Computed values

[PBEsol] Rh(111) with no preadsorbed species, band of the bend of CH bonded to two C and Ru (the 6th highest in wavenumber of 6 such; 3 modes per cell) at the reacting site after the step RuCp2 → Ru(C5H5)* + C5H5*, 1.0 nm² cell (remark: such values missed their lab check in r2SCAN+rVV10; the product may have lower forms): intensity-weighted mean harmonic frequency = 765 1/cm
[r2SCAN+rVV10] (10-10) face of AlN whose topmost Al atoms each carry one NH2 and whose topmost N atoms each carry one H, loss peak (mostly the N-H stretch of NH bonded to three Al) in the infrared difference spectrum (after less before, reacting groups only, field normal to the surface, 20 cm-1 line width) of the step N-H* + N-Hf(NH2)3* → (N)2Hf(NH2)2* + NH3 (earlier: HfCl4 binds at N-H and loses Cl as HCl, then NH3 replaces the grafted group's Cl with NH2, releasing HCl (three times)), 0.9 nm² cell (remark: not checked against measurements; the product may have lower forms): IR intensity loss per cell (equivalent single line of the same peak height) = 5.2 km/mol